Formula & Space group & System & Method & Remark & Formation energy [eV] \\
\hline
RuRh2Ga3 & P4/mmm & neutral Ru-on-Rh antisite, 24-atom cell, from the pure elements & rev-vdW-DF2 & doubtful: it includes the strain energy of another functional's geometry & 0.75 \\
Sc2TeS & R3m & neutral S-on-Te antisite, 28-atom cell, from the pure elements & DFT (LDA) & doubtful: it includes the strain energy of another functional's geometry & -0.83 \\
AgS$_{2}$ & #13 & neutral $\mathrm{V_{S}}$ (site 2 of 2), 24-atom cell, S-rich & r2SCAN+D3(BJ)-ATM & - & 1.37 \\
PdSe$_{6}$Cl$_{2}$ & #14 & neutral $\mathrm{Cl_{Pd}}$, 36-atom cell, from the pure elements & DFT-PBEsol & doubtful: it includes the strain energy of another functional's geometry & 1.53 \\